First-principles data

amorphous Al$_{2}$O$_{3}$ with a surface OH concentration of 7.2 per nm², reaction O-H* + InMe3 → O-InMe2* + CH4 (first ligand exchange), 1.11 nm² cell | ωB97M-V//r2SCAN+rVV10 (remark: r2SCAN+rVV10 missed its lab check on barriers; one patch of a glass that a learned potential made) | barrier height referenced to the adsorbed state: 0.70 eV | TS energy vs. separated reactants: -0.57 eV | reverse reaction barrier relative to the adsorbed product state: 1.96 eV
clean platinum (111) surface, reaction Et* → CH2=CH2* + H* (ligand's decomposition on a metal; following C2H6 → Et* + H), 1.07 nm² cell | r2SCAN+rVV10 (remark: its electronic state is in doubt) | forward activation energy: 0.64 eV | E$_{a}$,rev: 0.97 eV
α-cristobalite SiO2(101) with 4.9 single silanols per nm², etch step (*O)SnF3 + H2O(g) → *OH + SnF3(OH)(g) (H2O breaking the last Sn-O back bond; once the site has reacted with 2 HF; Sn in place of the reacting Si atom; the site also has a dative bond to *OH), 1.63 nm² cell | HSE06-D3(BJ)//r2SCAN+rVV10 with a ωB97M-V cluster correction (remark: r2SCAN+rVV10 missed its lab check on barriers; a higher saddle may lie on the way; other bonds change too; the saddle may be that of another motion) | E$_{act}$ (adsorbed reactants → TS): 0.98 eV | E$_{TS}$ (relative to separated reactants): 0.08 eV | ΔE‡_rev (from an intermediate): 0.46 eV
fluorinated (111) facet of bixbyite In$_{2}$O$_{3}$ carrying 3.4 F per square nanometre, ligand transfer F* + AlCl(CH3)2 → Cl* + AlF(CH3)2, which hands Cl to a top In atom (originally bonded to 3 O and 3 F), 1.78 nm² cell | r2SCAN+rVV10 (remark: this method missed its lab check on barriers; a higher saddle may lie on the way; a lower path may exist; the reagent may bind far more strongly at the surface's O; the saddle may be that of another motion) | E(TS) − E(adsorbed state): 1.34 eV